crystal & method & work of separation per unit area [J/m2] & shortest interfacial contact distance [Å] & interface dipole [eV] \\
\hline
SnF4(001) (I4/mmm)/ZnSe(100) (F-43m) junction & r2SCAN+rVV10 & 0.41 & 2.29 & 1.21 \\